Calculated properties

gas-phase reaction As(SiMe3)Cl2 → AsCl2 + SiMe3
functional: r²SCAN-D4//PBE0-D3(BJ)
bond dissociation enthalpy at 298 K: 246.1 kJ/mol

gas-phase reaction ZrCl(NMe2)3 → ZrCl(NMe2)2 + NMe2
functional: ωB97M-V//PBE0-D3(BJ)
remark: not checked against measurements
bond dissociation enthalpy at 298 K: 376.1 kJ/mol
Gibbs energy of reaction at 298 K and 1 bar: 318 kJ/mol
Gibbs energy of reaction at 500 K and 1 bar: 277 kJ/mol
Gibbs energy of reaction at 700 K and 1 bar: 237 kJ/mol

the gas-phase reaction Ge(iPr-amd)2 → Ge(iPr-amd) + iPr-amd, iPr-amd: N,N'-diisopropylacetamidinato
functional: r²SCAN-D4//PBE0-D3(BJ)
remark: not checked against measurements
bond dissociation enthalpy at 298 K: 269.5 kJ/mol

gas-phase reaction NbF4(NEt2) → NbF4 + NEt2
functional: r²SCAN-D4//PBE0-D3(BJ)
remark: not checked against measurements
bond dissociation enthalpy at 298 K: 298.4 kJ/mol

gas-phase reaction InH2(tBu) → InH2 + tBu
functional: CCSD(T)//PBE0-D3(BJ)
remark: not checked against measurements
bond dissociation enthalpy at 298 K: 224.8 kJ/mol

gas-phase reaction Mo(PF3)5 → Mo(PF3)4 + PF3
functional: CCSD(T)//PBE0-D3(BJ)
bond dissociation enthalpy at 298 K: 161.7 kJ/mol

gas-phase reaction BMeF2 → BMeF + F
functional: r²SCAN-D4//PBE0-D3(BJ)
remark: not checked against measurements
bond dissociation enthalpy at 298 K: 702.2 kJ/mol

gas-phase reaction SnH3(NEtMe) → SnH3 + NEtMe
functional: ωB97M-V//PBE0-D3(BJ)
remark: not checked against measurements
bond dissociation enthalpy at 298 K: 247.2 kJ/mol
Gibbs energy of reaction at 298 K and 1 bar: 196 kJ/mol
Gibbs energy of reaction at 500 K and 1 bar: 161 kJ/mol
Gibbs energy of reaction at 700 K and 1 bar: 128 kJ/mol

gas-phase reaction AgMe → Ag + Me
functional: CCSD(T)//PBE0-D3(BJ)
bond dissociation enthalpy at 298 K: 185.7 kJ/mol

gas-phase reaction CrO2(OH)2 → CrO2(OH) + OH
functional: ωB97M-V//PBE0-D3(BJ)
remark: not checked against measurements; unsure, as CCSD(T) disagrees
bond dissociation enthalpy at 298 K: 312.0 kJ/mol
Gibbs energy of reaction at 298 K and 1 bar: 260 kJ/mol
Gibbs energy of reaction at 500 K and 1 bar: 225 kJ/mol
Gibbs energy of reaction at 700 K and 1 bar: 192 kJ/mol

gas-phase reaction Si(GeH3)Cl3 → SiCl3 + GeH3
functional: CCSD(T)//PBE0-D3(BJ)
bond dissociation enthalpy at 298 K: 311.3 kJ/mol

gas-phase reaction Bi(SMe)3 → Bi(SMe)2 + SMe
functional: CCSD(T)//PBE0-D3(BJ)
remark: not checked against measurements
bond dissociation enthalpy at 298 K: 210.6 kJ/mol

gas-phase reaction TiCp2(OMe)2 → TiCp2(OMe) + OMe
functional: ωB97M(2)//PBE0-D3(BJ)
remark: not checked against measurements
bond dissociation enthalpy at 298 K: 294.6 kJ/mol

gas-phase reaction IrF2 → IrF + F
functional: CCSD(T)//PBE0-D3(BJ)
remark: not checked against measurements; spin-orbit coupling is treated only roughly; the program warned about an electronic state
bond dissociation enthalpy at 298 K: 523.3 kJ/mol

gas-phase reaction SnHMe3 → SnHMe2 + Me
functional: ωB97M(2)//PBE0-D3(BJ)
bond dissociation enthalpy at 298 K: 297.4 kJ/mol

gas-phase reaction CrO2(NEtMe)2 → CrO2(NEtMe) + NEtMe
functional: PBE0-D3(BJ)
remark: not checked against measurements
bond dissociation enthalpy at 298 K: 215.7 kJ/mol
reaction entropy at 298 K and 1 bar: 202 J/(mol K)

gas-phase reaction SbEt2 → SbEt + Et
functional: ωB97M-V//PBE0-D3(BJ)
bond dissociation enthalpy at 298 K: 210.1 kJ/mol
Gibbs energy of reaction at 298 K and 1 bar: 155 kJ/mol
Gibbs energy of reaction at 500 K and 1 bar: 117 kJ/mol
Gibbs energy of reaction at 700 K and 1 bar: 79 kJ/mol

gas-phase reaction Zr(NMe2)2(OH)2 → Zr(NMe2)(OH)2 + NMe2
functional: ωB97M-V//PBE0-D3(BJ)
remark: not checked against measurements
bond dissociation enthalpy at 298 K: 352.7 kJ/mol
Gibbs energy of reaction at 298 K and 1 bar: 303 kJ/mol
Gibbs energy of reaction at 500 K and 1 bar: 268 kJ/mol
Gibbs energy of reaction at 700 K and 1 bar: 234 kJ/mol

gas-phase reaction GeMe3(OH) → GeMe3 + OH
functional: CCSD(T)//PBE0-D3(BJ)
remark: not checked against measurements
bond dissociation enthalpy at 298 K: 448.9 kJ/mol

gas-phase reaction BH2(SiH3) → BH2 + SiH3
functional: ωB97M(2)//PBE0-D3(BJ)
remark: not checked against measurements
bond dissociation enthalpy at 298 K: 360.1 kJ/mol

gas-phase reaction AlMe2(OtBu) → AlMe2 + OtBu
functional: ωB97M(2)//PBE0-D3(BJ)
remark: not checked against measurements
bond dissociation enthalpy at 298 K: 498.2 kJ/mol

the gas-phase reaction GaHBr2 → GaBr2 + H
functional: ωB97M-V//PBE0-D3(BJ)
remark: not checked against measurements
bond dissociation enthalpy at 298 K: 313.8 kJ/mol
Gibbs energy of reaction at 298 K and 1 bar: 279 kJ/mol
Gibbs energy of reaction at 500 K and 1 bar: 255 kJ/mol
Gibbs energy of reaction at 700 K and 1 bar: 231 kJ/mol

the gas-phase reaction MnCp(C2H4)(CO)2 → MnCp(C2H4)(CO) + CO
functional: ωB97M(2)//PBE0-D3(BJ)
remark: this method missed its lab check; far from the other functionals
bond dissociation enthalpy at 298 K: 268.3 kJ/mol

gas-phase reaction TaCl4(NHtBu) → TaCl4 + NHtBu
functional: ωB97M-V//PBE0-D3(BJ)
remark: not checked against measurements
bond dissociation enthalpy at 298 K: 318.8 kJ/mol
Gibbs energy of reaction at 298 K and 1 bar: 262 kJ/mol
Gibbs energy of reaction at 500 K and 1 bar: 222 kJ/mol
Gibbs energy of reaction at 700 K and 1 bar: 183 kJ/mol

gas-phase reaction SnMe3(CF3) → SnMe2(CF3) + Me
functional: PBE0-D3(BJ)
bond dissociation enthalpy at 298 K: 286.3 kJ/mol
reaction entropy at 298 K and 1 bar: 165 J/(mol K)

the gas-phase reaction Ga(iPr-amd)3 → Ga(iPr-amd)2 + iPr-amd, iPr-amd: N,N'-diisopropylacetamidinato
functional: r²SCAN-D4//PBE0-D3(BJ)
remark: not checked against measurements
bond dissociation enthalpy at 298 K: 330.9 kJ/mol

gas-phase reaction BH2Ph → BH2 + Ph
functional: ωB97M-V//PBE0-D3(BJ)
remark: not checked against measurements
bond dissociation enthalpy at 298 K: 511.8 kJ/mol
Gibbs energy of reaction at 298 K and 1 bar: 461 kJ/mol
Gibbs energy of reaction at 500 K and 1 bar: 427 kJ/mol
Gibbs energy of reaction at 700 K and 1 bar: 393 kJ/mol

gas-phase reaction ZnEt2(OMe2) → ZnEt2 + Me2O
functional: r²SCAN-D4//PBE0-D3(BJ)
remark: not checked against measurements; a ligand is only loosely held
bond dissociation enthalpy at 298 K: 26.8 kJ/mol

the gas-phase reaction Ta(NtBu)Br3 → Ta(NtBu)Br2 + Br
functional: ωB97M-V//PBE0-D3(BJ)
bond dissociation enthalpy at 298 K: 394.5 kJ/mol
Gibbs energy of reaction at 298 K and 1 bar: 350 kJ/mol
Gibbs energy of reaction at 500 K and 1 bar: 318 kJ/mol
Gibbs energy of reaction at 700 K and 1 bar: 287 kJ/mol

gas-phase reaction In(iPr)3 → In(iPr)2 + iPr
functional: CCSD(T)//PBE0-D3(BJ)
remark: not checked against measurements
bond dissociation enthalpy at 298 K: 221.6 kJ/mol

gas-phase reaction VI4 → VI3 + I
functional: PBE0-D3(BJ)
bond dissociation enthalpy at 298 K: 168.6 kJ/mol
reaction entropy at 298 K and 1 bar: 148 J/(mol K)

gas-phase reaction Mg(hfac)2 → Mg(hfac) + hfac, hfac: hexafluoroacetylacetonato
functional: PBE0-D3(BJ)
remark: not checked against measurements
bond dissociation enthalpy at 298 K: 536.6 kJ/mol
reaction entropy at 298 K and 1 bar: 227 J/(mol K)